Simulation summary

Formula  Space group  Theory  Result
Ca₂AgAu₆  P3̄m1  r2SCAN meta-GGA  C11 92.5 GPa; C12 89.2 GPa; C13 92.1 GPa; C33 108 GPa; C44 5.3 GPa; C14 2.9 GPa
SrSnO₃  C2/m  r2SCAN meta-GGA  C11 156 GPa; C12 98.2 GPa; C13 70.8 GPa; C22 223 GPa; C23 87.7 GPa; C33 172 GPa